Simulation summary

Within PBEsol, the Al_Si defect in zincblende SiC (1 out of 16) is found to have a lattice parameter a of 4.374 Å, an average distance from the dopant site to its 4 nearest neighbors of 1.984 Å and a change in cell volume per atom of 1.027 %. The P_S defect (site 1 of 5) in triclinic Hf₂Sn₂Se₃S₅ (P1, triclinic) (1 out of 10) was studied in PBE+D3(BJ), where its lattice parameter a equals 3.696 Å, its b equals 6.391 Å, its c-axis length equals 12.23 Å, its average distance from the dopant site to its 3 nearest neighbors equals 2.561 Å and its change in cell volume per atom equals -2.186 %.